Simulation summary

Crystal & Space group & Case & Method & DOS near E$_F$ (about ±0.2 eV) [states/eV per atom] \\
\hline
TaRh2Al & P4/mmm & (110) surface, 8.1 Å film & r²SCAN+SOC & 0.721 \\